At the r2SCAN+rVV10 level, half-Heusler MgPtSb shows a total magnetic moment per atom of 0.00 μ_B/atom.
According to r2SCAN, monoclinic CuMnO2 [C2/m] has a total magnetic moment per atom of 0.00 μ_B/atom.
At the r2SCAN+rVV10 level, orthorhombic Ge4Sc5 [Pnma] shows a total magnetic moment per atom of 0.00 μ_B/atom.
At the r2SCAN+rVV10 level, B2 CaCd shows a total magnetic moment per atom of 0.00 μ_B/atom.
According to r2SCAN, γ-Al12Mg17 has a total magnetic moment per atom of 0.00 μ_B/atom.
According to r2SCANh, triclinic Cd8Ga7P8S8Sb [P1] has a total magnetic moment per atom of 0.00 μ_B/atom.
According to r2SCAN, orthorhombic PdTmY [Pnma] (remark: 4f moments left out) has a total magnetic moment per atom of 0.00 μ_B/atom.
According to r2SCAN+rVV10, monoclinic AgP3Si2 [Cc] has a total magnetic moment per atom of 0.00 μ_B/atom.